Ga-Zn-O in the amorphous phase (Ga:Zn at. ratio 1:5), Ga atom (bonded to 4 O; 2.97 Å from the defect) at an O vacancy holding one H (charge +1; as H on metal; the missing O was bonded to 4 Zn; nearest metals Zn at 1.7 Å, Zn at 2.1 Å, Zn at 2.7 Å, Zn at 2.7 Å and Ga at 3.2 Å) | r²SCAN (remark: such values missed their lab check; a learned potential made the glass; the sign means little, as η is near 1) | ⁷¹Ga quadrupolar coupling constant C_Q 17.6 MHz | electric-field-gradient (EFG) asymmetry η 0.98
wurtzite AlN, V_N defect, charge 0, spin 1/2, about Cs symmetry, nucleus: N with 4 Al at 1.88 to 1.89 Å, 1.88 Å from the atom with the most spin | HSE | isotropic ¹⁴N hfcc 25.3 MHz | nitrogen-14 anisotropic hyperfine parameter (A∥ − a)/2 2.67 MHz | ¹⁴N quadrupole coupling constant e²qQ/h -0.10 MHz | EFG asymmetry (Vxx − Vyy)/Vzz 0.59 | site spin magnetisation (Voronoi-cell integration) 0.059 electrons | site-projected net spin of s character (PAW sphere) 0.008 electrons
one Co atom on free-standing pristine monolayer 1T-PtS2, where it lands, in a periodic sheet of 48 atoms | r2SCAN+rVV10 (remark: the spin state depends on the k-mesh) | top filled electronic level, measured from the vacuum level on the side where the atom sits -4.78 eV | E_LUMO − E_vac (atom side) -4.54 eV
3-atom Au cluster on Ru(0001), with a full layer of H in fcc hollows, lowest-energy structure found, unreacted with the surface | RPBE (remark: the same calculation in r2SCAN+rVV10 missed its lab check; rests on an intact structure that is metastable against reacting with the surface) | Eb/n relative to isolated adatoms (positive = attractive) 0.56 eV | energy cost of splitting off one atom as an isolated adatom 1.03 eV
rock salt TiN, after r2SCAN structural relaxation | PBEsol + Boltzmann transport with a constant mean free path (remark: the same calculation in r2SCAN missed its lab check) | effective carrier density derived from the magnitude of the averaged Hall coefficient at 295 K 7.14 ×10²² cm⁻³ | Hall mobility μH at 295 K per nanometer of mean free path 1.45 cm²/(V s)
amorphous Zn2SiO4, reaction Zn-O + H2O → Zn-OH + H-O of one molecule with one Zn-O bond, at one 2.09 Å bond picked for a low product, with the attacked Zn bonded to 4 O, and the leaving O to 1 Si and 2 Zn at angles of 97° and 137° to the bond | PBE0-D3(BJ) on r2SCAN+rVV10 geometries (remark: a learned potential made the glass) | computed gamma-point energy gap of the simulation cell before exposure to the molecule 4.85 eV | computed Γ–Γ gap of the periodic cell at the reactant-complex geometry 4.88 eV | computed Γ-point band gap of the product supercell 4.88 eV
clean Si(001)-2×1, gain peak (mostly the antisymmetric B-H stretch of BH2 bonded to Ge) in the infrared difference spectrum (after less before, reacting groups only, field normal to the surface, 20 cm-1 line width) of the step BH3(g) → BH2* + H* (at neighbouring atoms of two dimers in one row (bare Si and bare Ge)), 2.4 nm² cell | r2SCAN+rVV10 (remark: the product may have lower forms) | vibrational frequency in the harmonic approximation 2688 cm^-1
amorphous Ga-Zn oxide (Ga:Zn = 1:1), Ga atom (neighbours O at 1.85, 1.87, 1.96 and 2.24 Å; nearest metal Ga at 2.89 Å; 1.81 Å from the defect) with the most spin in its sphere at an O vacancy (charge +1; the missing O was bonded to 2 Ga and 1 Zn; nearest metals Ga at 1.8 Å, Ga at 1.9 Å, Zn at 2.6 Å, Ga at 3.5 Å and Ga at 3.8 Å) | r²SCAN (remark: not checked against measurements; a learned potential made the glass; this method's Ga and In couplings were 30 to 70% too small in two measured radicals; the isotropic part lacks core polarization; this form is never the stable one in HSE06) | a_iso for ⁶⁹Ga 1254 MHz | ⁶⁹Ga principal hyperfine coupling (smallest in magnitude) 1199 MHz | ⁶⁹Ga HFC tensor principal value of intermediate magnitude 1201 MHz | ⁶⁹Ga hyperfine coupling Azz (largest-magnitude principal value) 1363 MHz